Computed values

| Compound | Symmetry | Case | Method | Remark | Result |
|---|---|---|---|---|---|
| hexagonal GaN | - | Sc–N complex (Sc_Ga–N_i), charge 0, C1 but nearly Cs symmetry, local vibrational mode: the 2nd highest of 3, an asymmetric Ga-N-Sc stretch | DFT-r2SCAN | - | fraction of the mode's kinetic energy localized on the defect's N atom 0.66; fraction of the mode's kinetic energy on one N atom 1.34 Å from the defect N atom 0.16; fraction of the mode's kinetic energy on a Sc atom 2.00 Å from the defect's N atom 0.07; fraction of the mode's kinetic energy on a Ga atom 1.84 Å from the defect's N atom 0.03; angle of the mode eigenvector to the crystallographic c axis at the defect's nitrogen atom 18 degrees |
| one Si atom on free-standing monolayer 1H-WSe2 with two Se vacancies, one in each face and as close as they can be | - | - | RPBE-D3(0) on r2SCAN+rVV10 geometries | r2SCAN+rVV10 missed the one such barrier measured; bonds of the sheet break open; partly strain, at r2SCAN+rVV10's lattice constant | energy of the membrane-crossing transition state relative to the separated atom and sheet -2.10 eV; TS energy for passing through the layer relative to the pristine-layer adatom -0.79 eV |
| wurtzite ZnO | - | Tc on Zn's site, in its lowest form at each charge | HSEsol | the spin is unsure; not checked against measurements | lowest eigenvalue of the elastic dipole tensor in charge state +2, with the Fermi level at the VBM (positive for lattice expansion) 6.2 eV; elastic dipole P_mid (intermediate eigenvalue, positive for outward expansion of the crystal), charge +2, EF = VBM 11.9 eV; largest principal value of the elastic dipole tensor in charge state +2 with the Fermi level at the VBM (positive for lattice expansion) 12.7 eV |
| monoclinic ZrO2 | P21/c | Cl on O's site, on the O site with 3 Zr neighbours at a mean 2.09 Å, net spin 0 μB at charge +3 and 1 μB at charge +2, in a metastable form at charge +2 | HSE06 + one-dimensional multiphonon theory | it has rearranged away from the named sites; the same atoms are lower as another defect; one charge is never the lowest (negative U); one vibration describes it poorly; from an extrapolated curve; near or past the s-wave limit, so it only shows fast capture; such values missed their lab check badly, and real capture can be far faster | electron capture cross-section σn at room temperature via direct multiphonon emission, defect charge q = +3 before capture 2.6e-14 cm²; electron capture cross-section σn at 150 K via direct multiphonon emission, defect charge q = +3 before capture 2.3e-14 cm²; electron capture cross-section σn at 450 K via direct multiphonon emission, defect charge q = +3 before capture 3.3e-14 cm²; direct multiphonon rate coefficient for electron capture at room temperature into the defect with initial charge q = +3 1.7e-07 cm³/s; local Arrhenius activation energy of the electron-capture cross-section σn at about 300 K, trap charge +3 before capture 0.01 eV |
| thermal ALD cycle MoOCl4 / purge / Si2H6 / purge for Mo on Mo(111) | - | doses: 10 Pa for 2 s then 100 Pa for 10 s, with 5 s purges | a mean-field microkinetic model on optB88-vdW//rev-vdW-DF2 (worse than guessing on published processes) | this model missed its lab check; some by-products' volatility is assumed; no growth of Mo, with solid MoSi2 favoured; that may be false, as this functional puts deposition too far uphill | net Mo gain per ALD cycle at a substrate temperature of 100 °C 0.00 atoms/nm² |
| the reaction BF* + H* → HF* + B* on Rh(100) | - | - | harmonic transition-state theory on optB88-vdW//rev-vdW-DF2 | the same calculation in rev-vdW-DF2 missed its lab check on barriers | log10 of the forward rate coefficient in s⁻¹ per surface site at 200 °C, for unit coverages of the reactants -8.8; log10 of the forward rate coefficient in s⁻¹ per surface site at 300 °C, for unit coverages of the reactants -5.0; log10 of the forward rate coefficient in s⁻¹ per surface site at 400 °C, for unit coverages of the reactants -2.4; log10 kb (s⁻¹ per site, unit coverages) at 300 °C 6.5 |
| short-circuited W(110)/Hf0.5Zr0.5O2(001)/W(110) capacitor with a polar Pca2_1 film | - | film of 8 cation layers, cation-ordered alloy, lattice-matched bcc W, sharp interfaces and one domain, cubic fluorite as the P = 0 reference, first metal plane of the top electrode made of Ti, P down, away from the top interface | PBEsol with a finer k-mesh on r2SCAN+rVV10 geometries | the same calculation in HSE06 missed its lab check | EC − EF at the interface that the polarisation points away from 0.95 eV; EC − EF at the interface that the polarisation points towards 1.77 eV; hole injection barrier at the electrode from which the polarization points away 3.11 eV; EF − EV at the interface that the polarisation points towards 2.29 eV |
| reaction Ru(CH2CHCHCH2)(PhEt)* → Ru(CH2CHCHCH)(PhEt)* + H* on Ru(0001) precovered with 10.1 H per nm² | - | 1.59 nm² cell, PhEt: ethylbenzene | optB88-vdW//rev-vdW-DF2 | the same calculation in rev-vdW-DF2 missed its lab check on clean surfaces' barriers; an adsorbate's ring lies on the surface, and has nearly left its metal; the search may have missed a lower arrangement of the layer | transition-state energy relative to the adsorbed reactant 0.74 eV |
| 4H-SiC | - | P–vacancy complex (P_Si–Vac_Si), 4H polytype, charge -3, Cs symmetry, local vibrational mode: the 2nd highest of 3 found about its light atoms, mostly of atoms other than the defect's P, in a phonon gap | RPBE at r2SCAN's lattice | its lab check passed, but had no case like this; the defect has a further local mode, which wasn't calculated | vibrational frequency in the harmonic approximation 701 cm-1 |
| α-Al2O3 | R-3c | Ga on Al's site next to interstitial H, charge 0, spin 1/2, about C3 symmetry, nucleus: O with 4 Al at 1.87 to 1.99 Å and 1 H at 2.02 Å, 2.02 Å from the atom with the most spin, mean of 3 alike | r2SCAN on HSE06 geometries | this charge is never the stable one; in a test radical the isotropic part was over 25% off the all-electron value | isotropic ¹⁷O hyperfine constant A_iso -39.0 MHz; A_dip(¹⁷O) (A∥ = A_iso + 2A_dip) -9.57 MHz |
| α-cristobalite SiO2(101) slab with single (Q3) silanols at a coverage of 4.9 nm⁻² | - | N atom (in C4H12NO3Si; bonded to H, C and Si; accepting an H bond from O, donating an H bond to O) of the adsorbed product of the step O-SiH2(NHtBu)* + O3 → O-SiH(NHtBu)(OOOH)* (earlier: SiH2(NHtBu)2 binds at O-H and loses NHtBu as tBuNH2), adsorbed at a surface density of 0.61 × 10¹⁴ per cm² | PBEsol ΔSCF on r2SCAN+rVV10 geometries | its lab check passed, but had no case like this; the product may have lower forms | N 1s binding energy (referenced to the vacuum level of the adsorbate-free surface, calibrated to one measured line) 404.28 eV |
| O vacancy with extra NH, near the a-SiO2/a-InGaZnO4 interface | - | 2.2 Å deep in a-InGaZnO4, measured from interface 1 | DFT-r2SCAN | one site in one model; the glass itself may hold the carrier; the passivant doesn't stay bonded at the defect; a nearby site is lower; a lower state of another sort isn't counted; includes a wider rearrangement of the stack; an unsure charge correction; the same calculation in HSE06 missed its lab check | thermodynamic transition level ε(+6/+5) relative to the valence band maximum of amorphous InGaZnO4 0.45 eV |
| ZB GaAs | - | O–H complex (O_As–H_i), charge +2, Cs symmetry, local vibrational mode: the 2nd highest of 5, a bend or wag of H across its bond to O | DFT-r2SCAN | - | vibrational frequency in the harmonic approximation 991 cm-1; vibrational wavenumber in the harmonic approximation using a cell with 64 sites and a single k point 1002 cm-1; wavenumber ν̃ in the harmonic approximation for ²H on the defect's H site 719 cm-1; ¹⁸O-labelled mode wavenumber in the harmonic approximation (label replacing the ¹⁶O of the defect) 989 cm-1 |
| Al,Ta-codoped polar orthorhombic HfO2 (Pca2₁) with 6.25% Al and 6.25% Ta on the cation sites | - | (001) film, εxx = εyy = 0%, single SQS cell (Hf28Al2Ta2O64), lowest unconstrained switching pathway found, 32 f.u. switched | r2SCAN+rVV10 | - | average volume per cation in the transition-state structure 32.88 Å3; calculated band gap Eg (at the transition state) 4.4 eV |
| O vacancy with added 2 F near the interface of SiO2 on Si0.5Ge0.5(001) strained to Si | - | at a depth of 0.3 Å in the Si0.5Ge0.5 from interface 1 | DFT-r2SCAN | one site in one model; not checked against measurements | binding energy (positive if bound) relative to 2 separate atoms of interstitial F 8.4 Å into the Si0.5Ge0.5 (Fermi level at the VBM of Si0.5Ge0.5) 4.23 eV; binding energy (positive if bound) relative to 2 separate atoms of interstitial F 8.4 Å into the Si0.5Ge0.5 (Fermi level at mid-gap of Si0.5Ge0.5) 4.36 eV; binding energy (positive if bound) relative to 2 separate atoms of interstitial F 8.4 Å into the Si0.5Ge0.5 (Fermi level at the CBM of Si0.5Ge0.5) 3.94 eV |
| one Cs atom on free-standing pristine monolayer InSe | - | where it lands, in a periodic sheet of 64 atoms | HSE06+rVV10 on r2SCAN+rVV10 geometries | the spin state depends on the k-mesh | HOMO energy relative to the vacuum level on the atom's side -3.13 eV; absolute LUMO level on the vacuum scale, atom side -2.99 eV |